formula & space group & theory & Debye temperature from elastic constants [K] \\
\hline
Ba$_{4}$Pb$_{2}$Bi$_{5}$ & P2/m & PET-OMat-S (machine-learned potential) & 120.2 \\
V$_{2}$Au & Fmmm & r2SCAN meta-GGA & 320.5 \\
Ca2C3 & Pnnm & PET-MAD-S 1.6 (machine-learned potential) & 353.7 \\
PtAuGa2 & Pmc21 & DFT (PBEsol) & 230.7 \\
LaCe$_{2}$In$_{2}$ & Imm2 & PET-OMat-S (machine-learned potential) & 175.9 \\
Hf2FeNi6 & C2/m & MACE-MPA-0 (machine-learned potential) & 370.6 \\
Zn$_{2}$SeTe & I$\bar{4}$2d & DFT (PBEsol) & 246.4 \\
Sr$_{2}$PdAg & P2$_{1}$/m & DFT (PBEsol) & 198.6 \\
SnSi2Ge3 & Cmc21 & SevenNet-0 (machine-learned potential) & 252.7 \\
Ti$_{3}$Pd$_{3}$SiGe$_{2}$ & P$\bar{6}$2m & PET-MAD-S 1.6 (machine-learned potential) & 417.7 \\
Cd$_{2}$PbGeP$_{4}$ & I$\bar{4}$ & DFT-LDA & 280.4 \\
Zr3C2O & C2/m & DFT (PBEsol) & 662.9 \\